{"formula": "C6Br4O6Ru2", "sg": "C2/m", "case": "at 8 GPa", "xc": "HSE06+D3", "cell length a [Å]": 9.682, "unit-cell edge length b [Å]": 6.854, "lattice constant c [Å]": 8.646, "crystal density [g cm⁻³]": 4.168, "mean NN distance [Å]": 1.520, "shortest Br nearest-neighbour distance [Å]": 2.511}
{"formula": "KBiTi2O6", "sg": "R3", "expt.": "K0.5Bi0.5TiO3 (alloy, P4mm): optical gap = 3.01 eV (ceramic, direct-gap Tauc plot, UV-visible Tauc plot)", "xc": "MVS", "computed min. direct gap [eV]": 3.119}